DFT results

formula & space group & case & functional & lowest zone-center optical phonon frequency (negative if imaginary) [cm⁻¹] \\
\hline
SrMgPdSi$_{2}$ & No. 119 & - & PET-OMat-S (machine-learned potential) & 105.8 \\
Pt$_{3}$CuAl$_{2}$ & No. 156 & biaxial ε$_{∥}$ = +1.2%, (0001) plane & r2SCAN & 34.71 \\
W$_{3}$Al$_{2}$Si$_{4}$ & No. 5 & - & PET-MAD-S 1.6 (machine-learned potential) & 155.2 \\
TiNi$_{5}$ & No. 65 & - & PBEsol & 186.5 \\